Computed values

When a (130)-oriented monoclinic V3In2MgAgO12 surface (C2/c, monoclinic) is calculated with PBEsol, the surface energy σ is 0.68 J/m^2.
We ran HSE06 on cubic PaCaF6 (Fm-3m, cubic) and found that its calculated band gap is 3.55 eV.
We ran r2SCAN+U on orthorhombic Al4MnY3O12 (Ibca, orthorhombic) and found that its calculated minimum direct band gap is 1.21 eV.
When orthorhombic AlLiSi2N4 (Pmn21, orthorhombic) is calculated with HSE06, the calculated band gap is 5.65 eV.